Simulation summary

PBEsol on rescaled r2SCAN geometries predicts that (10-10) cleavage through a layer of substitutional Cl on N sites in hexagonal TaN (P-6m2) (WC-type, 1/4 Cl per primitive surface cell (2.95 per nm²), neutral, cleavage plane between layers spaced 1.70 Å, one side N-terminated, the other Ta-terminated) (remark: not checked against measurements; may be of another magnetic state) has a change in rigid work of separation per Cl atom relative to the pure crystal of -4.71 eV, an ideal cleavage strength (rigid separation, estimated at the opening where the r2SCAN stress peaks) of 50.5 GPa and a relative change in cohesive strength vs. the pure crystal (estimated at the r2SCAN peak-stress separation) of -19.7 %.